Relaxed structures from a DFT study of N on O's site near the interface of amorphous HfO2 on amorphous InGaZn4O7

They can include metastable forms and reference structures, such as a clean host or a free molecule. Learned potentials proposed many of the starting structures, and made any amorphous part.

A periodic cell (Ga11Hf40In11NO156Zn44, charge +2, net moment 1 μB), relaxed in HSE06:
263
Lattice="11 0 0 0 11 0 0 0 26.5684" pbc="T T T"
O 3.214 6.479 0.42
O 0.254 6.714 0.759
O 6.597 8.8 0.805
In 1.743 2.213 0.888
O 9.817 9.299 0.948
Zn 7.406 7.015 1.063
Zn 0.159 10.695 1.109
Zn 2.885 8.291 1.227
O 1.974 9.982 1.201
Zn 6.063 1.672 1.361
O 6.281 5.468 1.431
O 1.702 4.221 1.516
In 7.95 10.283 1.499
O 5.277 10.853 1.542
Zn 4.508 6.007 1.931
O 10.998 1.476 1.994
O 7.952 1.228 2.233
Zn 3.438 10.917 2.196
Zn 10.299 7.72 2.324
O 5.44 3.094 2.469
O 2.739 1.681 2.587
Zn 5.569 9.022 2.594
O 8.952 3.958 2.723
Zn 6.97 4.202 2.745
O 8.518 7.105 2.72
O 4.149 7.789 2.708
Ga 9.39 2.204 2.75
Zn 1.55 5.062 3.23
O 7.115 9.807 3.536
O 3.553 5.361 3.565
In 3.844 3.149 3.721
O 0.204 6.381 3.706
Zn 1.065 1.777 3.768
O 10.358 9.047 3.957
O 4.081 10.427 4.027
In 9.061 5.596 4.13
Zn 5.867 0.148 4.374
O 1.835 3.458 4.442
O 10.072 1.759 4.486
O 7.125 4.776 4.63
Ga 3.616 6.937 4.626
O 2.243 8.28 4.58
Zn 8.312 8.673 4.56
Ga 0.484 7.827 4.837
Zn 10.255 10.83 4.772
O 5.108 2.001 5.01
O 1.351 0.206 5.12
Ga 2.81 9.94 5.2
Zn 6.459 3.267 5.559
O 5.126 7.358 5.578
O 8.332 7.095 5.657
Zn 1.101 4.614 5.91
O 10.093 4.874 5.854
Zn 9.641 2.969 6.096
Zn 6.545 6.073 6.061
O 8.941 10.267 6.092
O 2.461 6.033 6.205
O 6.075 10.775 6.349
O 0.146 7.829 6.623
Ga 1.244 1.279 6.664
O 7.858 2.309 6.702
Zn 5.403 8.905 6.726
Zn 4.74 1.238 6.755
Ga 7.753 0.411 6.934
O 0.541 2.935 6.917
O 5.391 4.459 6.882
O 3.348 9.406 6.91
In 9.489 6.487 7.334
O 2.915 1.042 7.385
Zn 10.274 9.488 7.418
Zn 3.73 5.229 7.495
Zn 2.029 7.618 7.59
O 0.086 0.285 7.693
O 7.655 5.468 7.983
O 6.365 8.283 8.335
O 5.274 1.978 8.488
In 6.575 3.64 8.466
Ga 2.702 10.414 8.484
O 7.722 0.2 8.743
Zn 0.671 3.842 8.727
O 10.712 5.524 8.738
O 3.5 6.864 8.834
O 9.417 8.333 8.766
O 1.435 9.095 8.818
O 2.644 4.113 8.88
Zn 3.353 2.318 9.203
Ga 0.258 0.891 9.439
Zn 4.662 8.324 9.445
Zn 5.772 0.495 9.617
In 6.772 6.437 9.593
O 4.215 10.215 9.61
O 2.065 0.753 9.807
O 10.707 2.562 9.813
In 7.736 9.309 9.803
O 5.37 4.883 10.021
In 10.954 8.932 10.335
Zn 8.28 1.329 10.438
O 7.371 3.094 10.414
In 3.317 5.491 10.446
O 10.124 10.864 10.399
Ga 10.294 5.903 10.461
O 6.095 7.977 10.832
O 8.443 6.105 10.869
O 4.081 2.075 11.042
O 0.539 7.103 11.069
O 6.932 10.962 11.096
Zn 5.578 3.33 11.383
O 8.955 8.857 11.499
In 3.331 10.978 11.537
Zn 8.43 4.256 11.634
O 10.422 4.541 11.716
Zn 10.761 2.612 11.771
O 1.593 9.796 11.919
O 3.724 6.918 12.043
O 2.301 4.603 12.054
Zn 2.066 7.948 12.178
O 9.076 1.602 12.317
Zn 9.397 10.617 12.26
Zn 2.746 2.677 12.391
Zn 8.295 7.377 12.535
Ga 5.181 7.963 12.522
O 4.714 9.737 12.569
Zn 6.357 10.809 12.946
O 1.027 1.816 12.962
Zn 0.523 5.477 13.079
O 5.128 4.028 13.165
O 6.532 7.08 13.424
O 3.733 0.939 13.464
O 8.15 4.117 13.558
Zn 3.458 5.125 13.602
Zn 1.028 10.859 13.683
O 6.521 1.644 13.783
O 1.383 7.137 13.787
Ga 8.253 2.285 13.881
O 9.55 6.663 13.861
O 10.18 9.994 13.912
Zn 6.454 5.128 13.962
Zn 10.721 8.134 14.336
O 7.14 9.657 14.326
O 2.932 3.211 14.393
O 10.902 4.267 14.626
Zn 4.054 10.277 14.61
Hf 4.79 2.267 14.677
O 4.491 8.257 14.771
O 2.157 9.741 14.888
Hf 1.101 2.686 14.956
O 9.276 1.567 15.226
Hf 9.227 5.247 15.297
O 3.098 5.782 15.412
Hf 2.564 7.738 15.437
Hf 8.729 10.377 15.412
Hf 6.487 7.908 15.539
O 0.942 0.869 15.613
O 7.223 5.938 15.593
O 5.075 3.807 16.045
O 4.734 0.746 16.051
O 8.448 8.386 16.117
O 8.127 3.785 16.239
O 0.61 7.999 16.157
O 7.497 0.516 16.584
O 10.198 10.042 16.708
O 1.799 3.299 16.782
Hf 1.276 10.28 16.851
O 5.391 6.668 17.041
Hf 3.344 4.634 17.068
O 9.724 6.035 17.068
O 5.863 9.174 17.065
O 2.891 8.821 17.192
Hf 8.664 2.133 17.291
Hf 6.566 4.813 17.368
Hf 10.068 8.032 17.47
Hf 5.802 0.141 17.667
O 1.909 0.671 18.123
O 10.223 3.54 18.095
O 2.92 6.276 18.232
Hf 4.45 8.009 18.203
O 10.134 1.095 18.331
O 7.267 3.057 18.431
Hf 0.909 2.314 18.489
O 4.849 4.376 18.464
O 0.388 9.314 18.621
O 7.645 5.962 18.759
O 8.714 8.761 18.923
O 7.499 0.526 19.024
O 4.685 9.977 19.018
O 2.315 3.861 19.128
Hf 9.544 5.176 19.123
O 0.155 6.713 19.136
O 5.066 1.603 19.224
Hf 9.279 10.694 19.536
Hf 1.813 5.767 19.931
O 5.511 7.474 19.92
Hf 4.165 3.335 20.033
Hf 7.589 7.698 20.23
Hf 7.197 2.146 20.419
Hf 1.095 8.951 20.378
O 0.728 2.059 20.526
O 8.653 3.722 20.514
O 2.713 7.633 20.53
Hf 4.362 0.126 20.589
O 10.966 4.699 20.694
O 8.995 6.499 20.83
O 2.432 10.38 20.876
O 10.885 10.526 20.928
O 8.981 1.212 20.978
O 5.867 3.7 21.054
O 3.348 1.812 21.231
O 3.424 4.981 21.184
O 8.275 9.676 21.26
O 6.148 0.613 21.441
Hf 10.144 2.829 21.502
Hf 4.549 7.621 21.75
O 10.934 8.091 21.889
O 4.754 9.586 21.917
Hf 1.636 0.863 22.019
O 6.691 7.951 22.15
Hf 10.173 5.904 22.332
O 1.329 6.01 22.323
Hf 6.633 10.081 22.69
Hf 9.787 10.337 22.666
O 7.409 2.592 22.782
Hf 6.426 4.265 22.944
O 10.767 1.263 22.987
O 1.585 3.043 23.029
Hf 2.736 4.603 23.027
O 7.982 5.689 23.147
O 10.127 4.019 23.176
O 5.137 6.241 23.192
O 1.054 9.976 23.329
O 3.213 7.958 23.39
O 8.156 0.188 23.522
Hf 1.207 7.881 23.473
O 4.519 3.623 23.638
O 8.657 8.669 23.698
O 2.724 0.753 23.817
Hf 7.098 7.17 24.209
O 5.612 0.569 24.296
O 10.649 6.719 24.252
O 6.044 8.93 24.478
N 9.592 9.232 24.478
Hf 0.326 2.46 24.649
Hf 7.524 1.696 24.734
O 2.498 5.752 24.704
Hf 4.097 1.971 24.826
O 7.274 3.896 24.937
Zn 9.145 4.332 24.936
Hf 4.04 7.096 25.099
O 9.396 2.175 25.188
Hf 2.151 10.369 25.281
O 1.136 8.534 25.44
O 2.351 3.007 25.635
O 5.793 6.336 25.579
O 10.972 4.208 25.704
O 8.401 6.934 25.862
O 3.79 8.945 25.94
O 0.819 0.784 25.954
Hf 10.198 7.806 25.967
Hf 5.494 10.252 26.037
O 3.692 0.461 26.153
O 5.534 2.546 26.175
O 7.279 0.291 26.288
Zn 6.071 4.449 26.364
Hf 1.447 5.327 26.49

A periodic cell (Ga11Hf40In11NO156Zn44, charge +1), relaxed in HSE06:
263
Lattice="11 0 0 0 11 0 0 0 26.5684" pbc="T T T"
O 4.446 8.617 0.102
O 10.984 7.145 0.533
O 2.995 6.452 0.616
O 9.735 9.52 0.801
In 1.516 2.545 0.853
O 6.836 8.941 0.892
Zn 7.403 7.072 1.085
O 1.945 10.031 1.135
Zn 0.115 10.838 1.085
O 6.2 5.55 1.321
Zn 5.946 1.799 1.418
Zn 2.915 8.371 1.388
O 1.315 4.49 1.471
In 7.999 10.501 1.592
O 5.277 10.956 1.564
O 10.902 1.591 2.041
Zn 4.445 6.021 1.963
Zn 3.398 0.088 2.086
Zn 10.183 7.906 2.161
O 7.86 1.425 2.299
O 2.658 1.859 2.454
Zn 5.59 9.102 2.494
O 5.424 3.231 2.582
O 8.92 4.122 2.69
Zn 6.939 4.37 2.711
Ga 9.329 2.365 2.786
O 8.461 7.238 2.774
O 4.224 7.821 2.841
Zn 1.502 5.182 3.222
O 3.482 5.428 3.605
O 7.072 9.932 3.573
Zn 1.021 1.851 3.732
In 3.768 3.213 3.733
O 0.135 6.507 3.652
O 10.3 9.188 3.877
O 3.963 10.592 3.969
In 9.064 5.702 4.129
Zn 5.774 0.211 4.364
O 1.764 3.533 4.428
Zn 8.245 8.68 4.449
O 9.988 1.885 4.515
O 7.115 4.873 4.629
Ga 3.631 7.054 4.595
O 2.2 8.362 4.559
Zn 10.16 10.946 4.736
Ga 0.415 7.955 4.762
O 5.035 2.073 5.03
O 1.287 0.308 5.097
Ga 2.751 10.037 5.165
Zn 6.388 3.36 5.5
O 8.303 7.188 5.665
O 5.077 7.402 5.668
Zn 1.07 4.686 5.916
O 10.07 4.963 5.86
Zn 9.585 3.068 6.111
Zn 6.537 6.144 6.081
O 8.91 10.399 6.104
O 2.403 6.098 6.258
O 6.024 10.851 6.359
O 0.094 7.938 6.561
Ga 1.201 1.351 6.656
O 7.788 2.416 6.736
Zn 5.379 8.985 6.747
Zn 4.691 1.312 6.766
Ga 7.698 0.503 6.934
O 0.492 3.001 6.925
O 5.372 4.518 6.889
O 3.313 9.504 6.872
In 9.478 6.569 7.325
O 2.869 1.124 7.399
Zn 10.209 9.568 7.37
Zn 3.719 5.304 7.494
Zn 2.002 7.663 7.549
O 0.11 0.311 7.71
O 7.644 5.532 7.986
In 6.587 3.669 8.428
O 6.354 8.345 8.356
O 5.251 2.029 8.501
Ga 2.68 10.462 8.466
O 7.703 0.26 8.744
Zn 0.656 3.896 8.727
O 10.686 5.576 8.737
O 9.407 8.393 8.746
O 1.463 9.101 8.823
O 2.624 4.155 8.899
O 3.498 6.901 8.853
Zn 3.333 2.361 9.213
Ga 0.259 0.926 9.448
Zn 4.645 8.358 9.461
Zn 5.753 0.536 9.61
In 6.753 6.465 9.607
O 4.202 10.253 9.596
O 2.06 0.775 9.826
O 10.714 2.598 9.823
In 7.718 9.349 9.796
O 5.361 4.91 10.03
In 10.946 8.948 10.287
Zn 8.259 1.361 10.432
O 7.371 3.131 10.403
O 10.128 10.878 10.388
In 3.312 5.516 10.453
Ga 10.281 5.931 10.468
O 8.433 6.127 10.881
O 6.073 7.993 10.852
O 4.076 2.096 11.047
O 0.524 7.138 11.066
O 6.913 10.986 11.09
Zn 5.571 3.359 11.364
O 8.935 8.874 11.488
In 3.333 10.99 11.531
Zn 8.426 4.278 11.637
O 10.424 4.567 11.721
Zn 10.771 2.637 11.78
O 1.598 9.821 11.934
O 2.305 4.611 12.078
O 3.709 6.926 12.063
Zn 2.054 7.969 12.165
Zn 9.423 10.627 12.24
O 9.083 1.612 12.29
Zn 2.752 2.68 12.41
Zn 8.291 7.397 12.545
Ga 5.17 7.96 12.55
O 4.708 9.742 12.583
Zn 6.366 10.791 12.938
O 1.02 1.842 12.993
Zn 0.555 5.463 13.08
O 5.143 4.023 13.169
O 6.528 7.054 13.431
O 3.723 0.948 13.46
O 8.174 4.116 13.565
Zn 3.484 5.12 13.618
Zn 1.038 10.877 13.699
O 6.534 1.624 13.779
Ga 8.258 2.284 13.849
O 1.38 7.142 13.774
O 9.537 6.678 13.887
O 10.188 9.997 13.894
Zn 6.481 5.106 13.977
Zn 10.731 8.142 14.324
O 7.138 9.616 14.312
O 2.953 3.21 14.417
Zn 4.065 10.276 14.615
Hf 4.806 2.239 14.682
O 10.925 4.284 14.651
O 4.497 8.236 14.755
O 2.167 9.754 14.908
Hf 1.129 2.704 14.992
O 9.271 1.54 15.187
Hf 9.267 5.277 15.345
O 3.091 5.776 15.429
Hf 2.561 7.735 15.419
Hf 8.718 10.349 15.391
Hf 6.48 7.868 15.546
O 0.953 0.888 15.649
O 7.249 5.919 15.618
O 4.762 0.703 16.033
O 5.102 3.784 16.034
O 8.448 8.366 16.124
O 8.181 3.792 16.245
O 0.621 7.973 16.151
O 7.519 0.472 16.586
O 10.22 10.02 16.651
O 1.828 3.308 16.822
Hf 1.286 10.279 16.877
O 5.359 6.575 17.028
Hf 3.379 4.63 17.087
O 9.802 6.039 17.136
O 5.85 9.1 17.067
Hf 8.715 2.094 17.215
O 2.87 8.76 17.2
Hf 6.579 4.734 17.369
Hf 10.072 8.048 17.454
Hf 5.813 0.066 17.695
O 10.242 3.519 18.062
O 1.914 0.662 18.156
Hf 4.433 7.922 18.21
O 10.117 1.049 18.31
O 7.221 2.852 18.329
O 2.95 6.202 18.305
Hf 0.892 2.299 18.521
O 4.868 4.274 18.485
O 0.335 9.372 18.644
O 7.663 5.826 18.757
O 8.748 8.656 18.932
O 7.444 0.247 19.045
O 4.62 9.894 18.997
O 5.073 1.479 19.233
O 2.3 3.782 19.223
Hf 9.537 5.096 19.183
O 0.298 6.839 19.361
Hf 9.339 10.604 19.546
O 5.603 7.423 19.846
Hf 4.183 3.228 20.061
Hf 1.853 5.665 20.057
Hf 7.172 1.962 20.307
Hf 7.63 7.659 20.27
O 8.618 3.622 20.37
Hf 1.048 8.736 20.373
O 0.586 2.014 20.533
O 2.765 7.55 20.57
Hf 4.312 10.957 20.615
O 10.909 4.66 20.743
O 8.95 1.095 20.858
O 8.981 6.406 20.913
O 2.362 10.244 20.979
O 10.845 10.316 21.018
O 5.883 3.41 21.1
O 3.312 1.69 21.161
O 3.522 4.936 21.228
O 8.309 9.506 21.289
O 6.112 0.516 21.455
Hf 9.948 2.726 21.58
Hf 4.666 7.379 21.694
Hf 1.579 0.879 21.931
O 4.737 9.423 21.912
O 0.011 7.961 22.07
O 6.712 7.95 22.155
O 1.386 5.888 22.348
Hf 10.215 5.851 22.417
O 7.851 2.537 22.665
O 5.707 5.884 22.663
Hf 6.6 10.012 22.705
Hf 9.829 9.89 22.768
O 1.728 3.047 22.948
Hf 6.524 4.076 22.946
O 10.807 1.163 22.981
Hf 2.871 4.574 23.134
O 10.302 3.925 23.215
O 8.271 5.491 23.383
O 3.515 7.363 23.362
O 1.109 9.748 23.487
O 4.605 3.488 23.621
Hf 1.448 7.611 23.599
O 8.277 10.905 23.559
O 2.523 0.762 23.847
O 8.812 8.314 23.807
Hf 7.122 7.065 24.082
O 5.739 0.59 24.254
O 10.905 6.616 24.518
O 6.079 8.886 24.493
N 0.076 9.514 24.509
Hf 7.732 1.521 24.644
Hf 0.454 2.453 24.554
O 2.425 5.698 24.81
Hf 4.101 1.889 24.853
O 7.181 3.596 24.936
Zn 9.123 4.188 24.896
O 9.506 2.116 25.155
O 5.645 6.123 25.256
O 2.234 8.386 25.334
Hf 3.947 7.155 25.444
Hf 2.007 10.436 25.365
O 2.389 2.901 25.545
Hf 9.859 8.108 25.602
O 10.981 4.103 25.766
O 8.269 6.931 25.885
O 3.798 0.141 25.96
O 0.797 0.927 26.079
Hf 5.644 10.176 26.074
O 7.333 0.384 26.316
Zn 5.939 4.412 26.269
O 5.151 2.623 26.374
Hf 1.1 5.647 26.41

A periodic cell (Ga11Hf40In11NO156Zn44, charge +1), relaxed in HSE06:
263
Lattice="11 0 0 0 11 0 0 0 26.5684" pbc="T T T"
O 4.487 8.583 0.051
Zn 10.126 0.588 0.19
O 10.97 7.22 0.545
O 2.998 6.434 0.618
O 9.641 9.703 0.631
In 1.477 2.584 0.862
O 6.8 8.939 0.944
O 2.089 9.976 1.047
Zn 7.407 7.082 1.095
O 6.189 5.567 1.302
Zn 5.883 1.824 1.429
Zn 2.974 8.339 1.397
O 1.288 4.538 1.465
O 5.261 10.966 1.565
In 7.913 10.499 1.685
O 10.721 1.751 1.861
Zn 4.426 5.964 1.982
Zn 3.352 0.072 2.082
Zn 10.196 8.071 2.137
O 7.769 1.464 2.325
O 2.575 1.837 2.467
O 5.306 3.291 2.539
Zn 5.548 9.11 2.532
O 8.827 4.191 2.676
Zn 6.853 4.392 2.731
Ga 9.245 2.441 2.756
O 8.486 7.323 2.755
O 4.233 7.782 2.857
Zn 1.467 5.197 3.224
Zn 0.912 1.852 3.645
O 3.443 5.421 3.628
O 7.033 9.945 3.619
In 3.69 3.198 3.746
O 0.112 6.507 3.67
O 10.287 9.196 3.872
O 3.946 10.588 3.961
In 9.032 5.755 4.103
Zn 5.737 0.244 4.373
O 1.69 3.525 4.408
O 9.966 1.9 4.454
Zn 8.243 8.718 4.487
O 7.071 4.908 4.631
Ga 3.607 7.048 4.607
O 2.185 8.364 4.558
Zn 10.155 10.961 4.704
Ga 0.401 7.955 4.759
O 5.009 2.092 5.02
O 1.257 0.321 5.073
Ga 2.72 10.047 5.152
Zn 6.356 3.387 5.504
O 8.277 7.205 5.668
O 5.042 7.406 5.691
O 10.027 4.975 5.842
Zn 1.027 4.698 5.894
Zn 9.561 3.079 6.08
Zn 6.512 6.163 6.095
O 8.898 10.414 6.077
O 2.37 6.098 6.265
O 6.001 10.867 6.363
Ga 1.182 1.365 6.629
O 0.072 7.949 6.556
O 7.77 2.423 6.709
Zn 5.351 9.001 6.749
Zn 4.671 1.33 6.765
Ga 7.683 0.514 6.919
O 0.457 3.007 6.911
O 5.347 4.521 6.899
O 3.291 9.524 6.861
In 9.46 6.572 7.317
O 2.847 1.143 7.384
Zn 10.192 9.581 7.356
Zn 3.692 5.308 7.495
Zn 1.979 7.664 7.551
O 0.104 0.315 7.695
O 7.623 5.541 7.984
In 6.568 3.679 8.433
O 6.339 8.356 8.353
O 5.238 2.036 8.5
Ga 2.666 10.473 8.455
O 7.701 0.269 8.729
Zn 0.638 3.897 8.713
O 10.671 5.581 8.731
O 9.392 8.403 8.734
O 1.456 9.105 8.82
O 2.606 4.159 8.903
O 3.484 6.904 8.856
Zn 3.318 2.365 9.214
Ga 0.251 0.929 9.433
Zn 4.634 8.361 9.46
Zn 5.748 0.538 9.596
In 6.745 6.47 9.613
O 4.193 10.258 9.585
O 2.052 0.78 9.817
O 10.705 2.598 9.819
In 7.709 9.355 9.788
O 5.354 4.911 10.035
In 10.933 8.945 10.272
Zn 8.259 1.363 10.424
O 7.367 3.133 10.401
O 10.125 10.878 10.377
In 3.304 5.518 10.455
Ga 10.278 5.93 10.466
O 8.431 6.126 10.881
O 6.065 7.998 10.852
O 4.069 2.097 11.045
O 0.52 7.141 11.06
O 6.908 10.99 11.077
Zn 5.568 3.357 11.364
O 8.93 8.876 11.481
In 3.336 10.992 11.526
Zn 8.428 4.275 11.636
O 10.427 4.566 11.718
Zn 10.778 2.635 11.776
O 1.603 9.828 11.937
O 2.308 4.609 12.086
O 3.707 6.928 12.062
Zn 2.051 7.974 12.161
Zn 9.433 10.625 12.234
O 9.086 1.609 12.284
Zn 2.755 2.678 12.418
Zn 8.295 7.399 12.545
Ga 5.169 7.959 12.555
O 4.711 9.744 12.583
Zn 6.374 10.787 12.93
O 1.022 1.846 13
Zn 0.564 5.456 13.078
O 5.15 4.019 13.171
O 6.532 7.048 13.429
O 3.73 0.95 13.459
O 8.184 4.111 13.566
Zn 3.492 5.117 13.622
Zn 1.047 10.877 13.701
O 6.545 1.618 13.778
Ga 8.269 2.279 13.848
O 1.387 7.138 13.772
O 9.543 6.677 13.885
O 10.196 9.994 13.888
Zn 6.491 5.1 13.977
Zn 10.74 8.14 14.319
O 7.147 9.61 14.305
O 2.964 3.208 14.427
Zn 4.073 10.274 14.61
Hf 4.818 2.233 14.683
O 10.938 4.284 14.656
O 4.506 8.229 14.749
O 2.178 9.751 14.91
Hf 1.141 2.704 15.003
O 9.286 1.536 15.184
Hf 9.28 5.276 15.347
O 3.105 5.772 15.434
Hf 2.569 7.73 15.417
Hf 8.726 10.345 15.385
Hf 6.487 7.86 15.543
O 7.261 5.912 15.618
O 0.967 0.884 15.651
O 4.774 0.697 16.033
O 5.123 3.778 16.037
O 0.63 7.97 16.148
O 8.457 8.362 16.118
O 8.205 3.787 16.253
O 7.529 0.472 16.578
O 10.228 10.017 16.645
O 1.845 3.303 16.836
Hf 1.296 10.274 16.878
O 5.375 6.567 17.031
Hf 3.401 4.621 17.091
O 9.817 6.035 17.138
O 5.858 9.095 17.06
Hf 8.737 2.082 17.216
O 2.88 8.749 17.201
Hf 6.599 4.727 17.373
Hf 10.075 8.045 17.444
Hf 5.828 0.06 17.693
O 10.263 3.51 18.081
O 1.932 0.65 18.16
Hf 4.444 7.914 18.212
O 10.142 1.041 18.311
O 7.247 2.847 18.332
O 2.971 6.189 18.307
Hf 0.915 2.286 18.539
O 4.889 4.258 18.493
O 0.34 9.363 18.645
O 7.684 5.817 18.764
O 8.762 8.651 18.926
O 7.473 0.243 19.033
O 4.638 9.886 18.998
O 5.093 1.471 19.237
O 2.325 3.767 19.246
Hf 9.554 5.082 19.199
O 0.329 6.826 19.38
Hf 9.365 10.594 19.553
O 5.633 7.422 19.838
Hf 4.208 3.217 20.076
Hf 1.882 5.656 20.065
Hf 7.199 1.954 20.296
Hf 7.659 7.65 20.269
O 8.629 3.62 20.391
Hf 1.068 8.722 20.369
O 0.624 2 20.551
O 2.797 7.552 20.558
Hf 4.34 10.941 20.623
O 10.923 4.64 20.766
O 8.975 1.097 20.851
O 9.012 6.4 20.918
O 2.393 10.219 20.995
O 10.882 10.317 21.023
O 5.915 3.389 21.118
O 3.343 1.666 21.185
O 3.577 4.963 21.21
O 8.349 9.503 21.284
O 6.147 0.501 21.441
Hf 9.982 2.713 21.589
Hf 4.702 7.373 21.681
O 4.764 9.414 21.931
Hf 1.609 0.843 21.953
O 6.745 7.95 22.148
O 0.026 7.953 22.067
O 1.413 5.892 22.337
Hf 10.241 5.843 22.425
O 5.762 5.871 22.623
O 7.896 2.523 22.702
Hf 6.652 10.011 22.699
Hf 9.882 9.871 22.779
O 1.806 3.124 22.95
Hf 6.575 4.075 22.949
O 10.835 1.2 22.979
Hf 2.959 4.641 23.136
O 10.323 3.891 23.253
O 8.314 5.492 23.387
O 3.544 7.268 23.35
O 1.112 9.741 23.491
O 4.669 3.5 23.632
Hf 1.474 7.608 23.59
O 8.325 10.901 23.556
O 8.857 8.307 23.789
O 2.436 0.836 23.906
Hf 7.156 7.069 24.078
O 5.81 0.599 24.234
Hf 0.587 2.463 24.514
O 10.928 6.64 24.526
O 6.152 8.896 24.485
Hf 7.732 1.505 24.637
N 0.099 9.594 24.56
Hf 4.091 1.893 24.836
O 2.415 5.681 24.826
Zn 9.183 4.21 24.926
O 7.301 3.592 24.97
O 5.667 6.087 25.211
O 9.576 1.892 25.324
O 2.248 8.336 25.317
Hf 3.96 7.107 25.451
O 2.45 2.944 25.575
Hf 9.85 8.177 25.621
Hf 2.015 10.379 25.557
O 10.998 4.085 25.763
O 3.862 0.125 25.885
O 8.268 6.97 25.888
O 0.89 0.999 26.079
Hf 5.678 10.16 26.071
O 7.37 0.37 26.332
O 5.209 2.612 26.33
Zn 5.986 4.403 26.26
Hf 1.079 5.691 26.408
